DFT results

## wurtzite Zn0.67Mg0.33O with Y on 12.5% of the cation sites and compensating vacancies on 6.25% of the cation sites, stress-free, one quasi-random Zn23Mg16Y6O48 cell, single domain
r2SCAN+rVV10 results
remark: not checked against measurements
piezoelectric constant e33: 1.58 C/m²
piezoelectric constant e31: -0.71 C/m²
piezoelectric constant e15: -0.65 C/m²
piezoelectric constant e31,f of a clamped film: -1.60 C/m²

## gas-phase reaction Ru(EtCp)Me(CO)2 + H2 → Ru(EtCp)H(CO)2 + CH4
transition-state theory on CCSD(T)//PBE0-D3(BJ) results
remark: not checked against measurements; oxidative addition wasn't searched
log10 of the rate per molecule in s⁻¹ under 100 Pa of the co-reactant (200 °C): -18.7
log10 of the rate per molecule in s⁻¹ under 100 Pa of the co-reactant (300 °C): -14.7
log10 of the rate per molecule in s⁻¹ under 100 Pa of the co-reactant (400 °C): -11.8

## amorphous In-Ga-Zn oxide (In:Ga:Zn = 3:1:1), O atom (bonded to 3 In; 2.52 Å from the defect) at an O vacancy holding one H (charge -1; as H on metal; the missing O was bonded to 3 In and 1 Ga; nearest metals Ga at 1.4 Å, In at 2.0 Å, In at 2.5 Å, In at 3.6 Å and Ga at 3.9 Å)
HSE06 on r2SCAN geometries results
remark: such values missed their lab check; a learned potential made the glass; metals trap two of the electrons, and in HSE06 such forms are almost never as stable as charge +1
quadrupole coupling C_Q of ¹⁷O: 4.94 MHz

## SiH on Si-terminated CoSi2(111)
optB88-vdW//rev-vdW-DF2 results
remark: the same calculation in rev-vdW-DF2 missed its lab check
formation energy (against SiH4(g) and H2(g)): -0.46 eV

## the reaction Rh(CH3CH(CH2)CH3)Cl2* → RhCl2* + CH3CH(CH2)CH3* on RhAl(110)
non-spin-polarized r2SCAN+rVV10//rev-vdW-DF2 results
remark: the same calculation in rev-vdW-DF2 missed its lab check; these minima needn't be the lowest
forward barrier from the local minimum just before the transition state: 0.814 eV
reverse barrier from the local minimum just after the transition state: 1.042 eV

## beta-Si3N4 (P6_3/m), Pt at the Si position, μ_tot(q = -3) = 1 μB, μ_tot(q = -4) = 0 μB
r2SCAN meta-GGA results
remark: an unsure charge correction; such barriers missed their lab check, and real ones can be far lower
classical capture barrier from the configuration-coordinate curves (electron capture at charge -3): 0.02 eV
Marcus capture barrier (electron capture at charge -3): 0.02 eV
Marcus capture barrier (hole capture at charge -4): 1.59 eV

## gaseous HfCp2(OMe)2, name: bis(cyclopentadienyl)dimethoxohafnium
r2SCAN-D4//ωB97X-D3(BJ) results
remark: not checked against measurements
vertical ionization energy: 7.60 eV
adiabatic ionization energy: 7.23 eV

## Cu at the Σ13 (31-40)[0001] symmetric tilt grain boundary in hcp Ru, one solute atom per 0.83 nm²
r2SCAN meta-GGA results
remark: this method missed its lab check
segregation energy from a substitutional site in bulk Ru (negative if bound) (most stable site): -0.72 eV

## aqueous-phase [Fe(C3H3NS)(H2O)5]3+, octahedral, sextet, ligand bound by 1 ring N; ligand, in any protonation state: thiazole
B3LYP-D4/C-PCM with no outer waters results
bond length from Fe to the ligand's ring N: 2.071 Å
shortest bond length from Fe to water: 2.041 Å
longest bond length from Fe to water: 2.069 Å

## solution-phase reaction SiF2(NHSiH3)2 + H2O → SiH3(NH2) + SiF2(OH)(NHSiH3) (solvent: water), non-ionized species at 1 mol·L⁻¹ in pure water, solvent not modeled explicitly
DLPNO-CCSD(T)/CBS//B3LYP-D4 plus ωB97M-V/SMD solvation results
remark: checked against only a few measurements
Gibbs energy of reaction at 25 °C: -32.8 kJ/mol

## adsorbate reaction SiCl* + H* ⟶ HCl* + Si* on the (321) surface of molybdenum
harmonic transition-state theory on RPBE//rev-vdW-DF2 results
remark: the barrier may be far too high, as the path may not begin at the reactant's lowest pose; probably too high; only an estimate, as no saddle converged
log10 of the forward rate constant in s⁻¹ (200 °C, per site at unit coverages): -3.1
log10 of the forward rate constant in s⁻¹ (300 °C, per site at unit coverages): -0.1
log10 of the forward rate constant in s⁻¹ (400 °C, per site at unit coverages): 2.0
log10 of the backward rate constant in s⁻¹ (300 °C, per site at unit coverages): 13.1

## TaSi2 (P6222), Pt migration by the vacancy mechanism, on Si's site, paired with a vacancy of Si
r2SCAN meta-GGA results
Bader charge of Pt (in the lowest state): -1.27 e
magnetic moment of Pt (in the lowest state): 0.0 μB
relaxation volume (in the lowest state): 1.7 Å³
shortest Pt-Si distance (in the lowest state): 2.53 Å
shortest Pt-Ta distance (in the lowest state): 2.61 Å

## transition state of the gas-phase reaction Ru(chd)(CO)2 + Si(NH2)(OSiH3)3 → RuH(NHSi(OSiH3)3)(chd)(CO)2, singlet path; second reactant: a molecular model of an amino group on oxide; surface modeled: silicon oxynitride; chd: 1,3-cyclohexadiene
ωB97X-D3(BJ) results
H-N distance (breaking bond): 1.57 Å
H-N Mayer bond order (breaking bond): 0.21
Ru-H distance (forming bond): 1.60 Å
Ru-H Mayer bond order (forming bond): 0.62
Ru-N distance (forming bond): 2.16 Å
Ru-N Mayer bond order (forming bond): 0.50

## NiSi (Pnma), Pt at the Si position
RPBE on r2SCAN geometries results
remark: not checked against measurements; may not be converged with the cell's size
solution energy (against bulk Pt and bulk Si): 1.06 eV

## non-crystalline In-Zn oxide of metal composition In:Zn = 2:1, In atom (bonded to 5 O; 3.06 Å from the defect) at interstitial H (charge +1; as a hydroxyl; nearest metals In at 2.6 Å, Zn at 2.6 Å, In at 2.7 Å, In at 3.1 Å and In at 3.2 Å)
r2SCAN meta-GGA results
remark: not checked against measurements; a learned potential made the glass; includes a lasting rearrangement of the glass; without the cell's charged background, about 0.2 eV higher per unit of positive charge; with the core hole its sign may differ
initial-state In 1s binding-energy shift (relative to its element's mean in the defect-free film): -0.06 eV
initial-state In 1s binding-energy shift (relative to the same atom without the defect): 0.08 eV

## Ge(100)-(2×1), with one H on each dimer atom, reaction SnCl4 → SnCl3* + Cl*, 1.28 nm² cell
optB88-vdW//r2SCAN+rVV10 results
remark: not checked against measurements
reaction energy (from the separated reactants to the adsorbed products): -1.01 eV